Simulation summary

Compound; Symmetry; Functional; Shear modulus μ [GPa]; Young's modulus (Y) [GPa]
K2Hg2NiBr8; C2/m; r2SCAN+rVV10; 8; 21
Nb3GeC; Cmcm; r2SCAN; 110; 284
MnGa7(BF4)8; P1; r2SCAN; 6; 14
L12 ScPt3; Pm-3m; PBEsol; 107; 277
K2P3; Fddd; r2SCAN; 10; 27
KBa3Pt8; R3m; r2SCAN; 48; 127
La3Ag4Al4; Immm; r2SCAN; 24; 64
BaGaSi; P-6m2; r2SCAN; 44; 103
CsMn4S8; R-3m; r2SCAN; 12; 31
Pr4BBr5; C2/m; r2SCAN+rVV10; 18; 44
Fe2Al3; I4/mmm; r2SCAN; 101; 238
GdAu; Cmcm; r2SCAN; 23; 64
PbMg7Ni16O32; C2; r2SCAN+U; 58; 156
BaMn2O4; P21/m; r2SCAN; 40; 105
Al16Ti7TcO40; Fmm2; r2SCAN; 102; 263
NiNb4S8; P63/mmc; r2SCAN; 58; 140
Cs3Eu4AgMo8O32; C2; r2SCAN; 13; 34
Eu2H3I; P-3m1; r2SCAN+rVV10; 27; 67
Mg23Zn8FeTe32; P-42m; r2SCAN+rVV10; 15; 40
Rh2SnBi; P-6m2; r2SCAN; 52; 139
ZrCo4Ga3; P4/mmm; r2SCAN; 89; 226
CaZnSe2; Pmn21; r2SCAN+rVV10; 29; 72
MgTi2N3; Pnma; r2SCAN; 197; 463
silver tungsten sulfide; I-42m; r2SCAN+rVV10; 15; 38